{"compound": "tetragonal MnNi₆As", "space_group": "P4/mmm, tetragonal", "system": "transition: Curie", "method": "r2SCAN linear response, Monte Carlo", "Curie temperature from linear response [K]": 912}
{"compound": "Sr3N2", "space_group": "Ia-3", "system": "(332) surface", "method": "r2SCAN+rVV10", "remark": "may be polar", "E_surf [J/m2]": 0.78}
{"compound": "rhombohedral CaGeF₆", "space_group": "R3̄, rhombohedral", "method": "Boltzmann equation in r2SCAN", "off-diagonal share of the lattice thermal conductivity at 300 K from r2SCAN Boltzmann transport [%]": 23.90, "lattice thermal conductivity anisotropy κ_max/κ_min at 300 K (r2SCAN)": 1.16, "minimum over directions of the r2SCAN lattice thermal conductivity (LTC) at 300 K [W/mK]": 1.44, "mean fractional phonon linewidth ⟨Γ/ω⟩ at T = 300 K from r²SCAN [%]": 5.8, "directionally averaged lattice thermal conductivity κ_L at 300 K from the r2SCAN phonon BTE [W/mK]": 1.52}
{"compound": "rhombohedral Ga₃O₃N(022̄1) slab", "space_group": "R3̄m, rhombohedral", "method": "r²SCAN", "remark": "may be polar", "E_surf [J/m2]": 1.91}
{"compound": "Ba2AlSn2F11", "space_group": "P32", "method": "r²SCAN", "cell volume per atom [Å^3/atom]": 16.1}
{"compound": "hexagonal V₃GaC₂", "space_group": "P6₃/mmc, hexagonal", "method": "r²SCAN", "cell volume per atom [Å^3/atom]": 10.8}
{"compound": "μ-W₆Fe₇", "method": "r2SCAN, with independent particles", "193 nm k value of the film": 2.69, "film refractive index at 193 nm": 1.27}
{"compound": "monoclinic Cu₂CdGeSeS₃", "space_group": "Cm, monoclinic", "method": "AMSET without the carriers' screening of phonons (r2SCAN's bands fitted to HSE06's, with spin-orbit coupling)", "polar optical phonon (POP) fraction of intrinsic electron scattering at 600 K [%]": 94, "ratio of the maximum n-type power factor along the best axis to the worst-axis power factor at the same carrier concentration (AMSET, 600 K)": 1.0, "maximum n-type power factor along the best axis at 600 K (AMSET) [μW/(cm K²)]": 6.7, "electrical conductivity σ calculated with AMSET for 10¹⁹ cm⁻³ electron doping at 600 K [S/cm]": 212, "AMSET-calculated mobility at 600 K for an electron concentration of 10¹⁹ cm⁻³ [cm² V⁻¹ s⁻¹]": 132}
{"compound": "Ba2ThTiO6", "space_group": "P4/mmm", "method": "r²SCAN", "total magnetic moment per atom [μB/atom]": 0.00}
{"compound": "monoclinic Rb₂MoO₄", "method": "r2SCANh, of the electrons alone, at long wavelengths", "refractive index anisotropy (Δn)": 0.015, "real part of the refractive index": 1.599}
{"compound": "orthorhombic Ni₄InSb", "space_group": "Cmcm, orthorhombic", "method": "r2SCAN+rVV10", "principal plasma energy ratio ħω_p,mid/ħω_p,max": 0.94, "fraction of incident solar radiation absorbed by a flat surface [%]": 38, "visible light transmission (VLT) at 200 nm film thickness [%]": 0.00, "−ε′/ε″ (555 nm)": 0.36, "R(555 nm) [%]": 57, "difference in %R between polarizations (λ = 555 nm) [points]": 7}
{"compound": "Mo2Te3Se", "space_group": "P3m1", "method": "HSE", "calculated energy band gap [eV]": 0.99}
{"compound": "orthorhombic NbNi₄", "space_group": "Imma, orthorhombic", "method": "r²SCAN", "theoretical density [g/cc]": 9.24, "energy above the convex hull of competing phases [meV atom⁻¹]": 58, "atomization energy per atom [eV per atom]": 5.15, "density of states at the Fermi level [per eV per atom]": 0.39}
{"compound": "orthorhombic DyTiFe₅Co₆", "space_group": "Imm2, orthorhombic", "method": "r²SCAN", "K_0 [GPa]": 156}
{"compound": "Y3RuO7", "space_group": "C2221", "method": "r²SCAN", "phonon mean-free-path at a normalised accumulated thermal conductivity of 0.5 at 300 K (Peierls–Boltzmann equation, r²SCAN) [nm]": 23.2, "fractional four-phonon contribution to the inverse lifetime of heat-carrying phonons at 300 K from Boltzmann transport theory at the r2SCAN level [%]": 21.0}
{"compound": "monoclinic SrGa₂Ge₂O₈", "space_group": "P2₁/c, monoclinic", "method": "HSE", "calculated smallest direct gap [eV]": 5.16, "theoretical density [g/cc]": 4.28, "energy above the convex hull of competing phases [meV atom⁻¹]": -36}